HSE gives F_O in hexagonal La2O3 (most stable geometry for each charge state) (remark: unreliable, as a carrier is only weakly bound; its two charges lie on unlike sites or axes; not checked against measurements) a CTL (+1/-1) referenced to the valence band edge, cell volume changed hydrostatically by -1.5% of 5.062 eV, a CTL (+1/-1) referenced to the valence band edge, cell volume changed hydrostatically by +1.5% of 5.015 eV, a (+1/-1) charge transition level above the VBM at -2% biaxial strain in the (001) plane of 5.071 eV, a (+1/-1) charge transition level above the VBM at +2% biaxial strain in the (001) plane of 4.879 eV, a thermodynamic transition level (+1/-1) relative to the valence band maximum, uniaxial stress along [100] giving -1% strain, energetically preferred orientation of 5.011 eV and a thermodynamic transition level (+1/-1) relative to the valence band maximum, uniaxial stress along [100] giving +1% strain, energetically preferred orientation of 5.016 eV.